Computed values

DFT-HSE06 run on FeMn2Si2 in Immm (remark: doubtful: it relaxed to a cell whose proportions differ from the given one's by over 8%) finished: computed band gap = 0.00 eV
DFT (LDA) run on WSe2 in P-6m2 finished: computed band gap = 1.04 eV [lab value: WSe2 (P63/mmc): band gap = 1.2 eV (n-type)]
DFT-HSE06 run on B4P2AsSb in P3m1 finished: computed band gap = 0.80 eV
r²SCAN0 run on Cu4Cd2SnSiS2Se6 in Cm, +3% uniaxial strain along [001] finished: computed band gap = 2.02 eV
DD-r²SCANH run on CsYMnCl6 in P312 finished: computed band gap = 7.76 eV
r²SCAN0 run on GeAs4STe6 in P-3m1 finished: computed band gap = 1.02 eV
HSE06+D3(BJ) run on C18H10Cl2N2O4 in P2_1/c, 3 GPa finished: computed band gap = 0.00 eV
DFT-r2SCAN run on HfZr2S3Se3 in R3, -1% uniaxial strain along [11-20] finished: computed band gap = 0.84 eV
TASK run on Mg5Zr4 in I4/mmm, +2% biaxial strain in the (110) plane finished: computed band gap = 0.00 eV
HSEsol run on MnFe8Co3Pd4 in P4mm finished: computed band gap = 0.00 eV
DFT-PBEsol run on Mn5Pd in P-62m finished: computed band gap = 0.00 eV
MS-PBEl run on Re7Fe in Fm-3m finished: computed band gap = 0.00 eV
AM05 run on Cd3Al2Se6 in R3, on the lattice of Zn3Al2Se6 finished: computed band gap = 1.72 eV
SCAN run on Ta4FeP in P4/mcc, (001) in-plane biaxial strain of +1.2% finished: computed band gap = 0.00 eV
rSCAN run on LiCdInSe3 in Cm, +2% biaxial strain in the (010) plane finished: computed band gap = 1.39 eV
DFT-r2SCAN run on Y2Co2CSn2 in C2/m finished: computed band gap = 0.00 eV
DFT-r2SCAN run on Hg2GeSiP4 in I-4 finished: computed band gap = 1.00 eV
TM run on LaIrH6 in R-3m finished: computed band gap = 2.78 eV
rSCAN run on SnSi5CGe5 in P3m1 finished: computed band gap = 0.00 eV
rVV10 run on C3H6N8 in P-1, 2 GPa finished: computed band gap = 3.75 eV
TPSS run on Ta5Mn4Ni in P4/mmm, 16 GPa finished: computed band gap = 0.00 eV
HSE06+D3 run on BClBrI in P21/m, +0.5% biaxial strain in the (010) plane finished: computed band gap = 4.55 eV
DFT-PBEsol run on MgZn3Cd2S2Se4 in Cm finished: computed band gap = 1.07 eV
DFT-HSE06 run on Cu2GaFeO4 in P-6m2 finished: computed band gap = 1.78 eV [lab value: CuGa0.5Fe0.5O2 (alloy, delafossite, R-3m): optical gap = 3.4 eV (film, direct)]